TASK gives V_O with 2 N substituting for 2 adjacent O, near the amorphous HfO₂/amorphous In₂O₃ interface (a-In₂O₃ side of interface 1, d = 2.4 Å) (remark: one site in one model; the glass itself may hold the carrier; the defect moves or rebonds away from this site; an unsure charge correction; the same calculation in HSE06 missed its lab check) a transition level above valence band of amorphous In2O3 (+6/+5) of 0.57 eV.